DFT results

PET-OMat-S (machine-learned potential) gives ordered Mg₀.₆Zn₀.₄ (Immm) a lowest optical phonon at the zone centre (negative if imaginary) of 73.17 cm⁻¹. PET-MAD-S 1.6+D3(BJ) (machine-learned potential) predicts that Bi2PoSe2 (R3m) has a lowest optical phonon at the zone centre (negative if imaginary) of 34.67 cm⁻¹. PET-MAD-S 1.6 (machine-learned potential) gives Ti₂Ta (P6/mmm) a lowest optical phonon at the zone centre (negative if imaginary) of 38.39 cm⁻¹. PET-OMat-S (machine-learned potential) gives Sr₅Sn₂ (C2/c) a lowest optical phonon at the zone centre (negative if imaginary) of 38.81 cm⁻¹. GGA-PBEsol predicts that Fe₆SiGe₂ (P6̄2m) has a lowest optical phonon at the zone centre (negative if imaginary) of 94.67 cm⁻¹. GGA-PBEsol predicts that NiBiTe (P3m1) has a lowest optical phonon at the zone centre (negative if imaginary) of 84.24 cm⁻¹. PET-MAD-S 1.6 (machine-learned potential) gives MgZr₂N (R3m) a lowest optical phonon at the zone centre (negative if imaginary) of 118.1 cm⁻¹. GGA-PBEsol gives Zr₄InGeN₂ (P6̄m2) a lowest optical phonon at the zone centre (negative if imaginary) of 72.77 cm⁻¹.